First-principles data

| Formula | Space group | Functional | Bulk modulus B$_0$ [GPa] |
|---|---|---|---|
| Cu2TcO3 | C2/m | r2SCAN+U | 131 |
| monoclinic Co$_4$PdZn$_5$ | P2$_1$, no. 4 | DFT (PBEsol) | 162 |
| orthorhombic Cs$_2$CuO$_3$ | Cmcm, no. 63 | DFT (r2SCAN) | 33 |
| rhombohedral Co$_{12}$Ni | R$\bar{3}$, no. 148 | DFT (r2SCAN) | 208 |
| hexagonal Cu$_3$MnGa$_2$Rh$_2$O$_9$ | P$\bar{6}$m2, no. 187 | r2SCAN+U | 181 |
| tetragonal Mg$_2$Pd$_6$Ag | P4$_2$/mnm, no. 136 | DFT (r2SCAN) | 138 |
| tetragonal MgGa$_2$SiAs$_4$ | P$\bar{4}$2m, no. 111 | r2SCAN+rVV10 | 70 |
| tetragonal InSnSb | I$\bar{4}$m2, no. 119 | r2SCAN+rVV10 | 43 |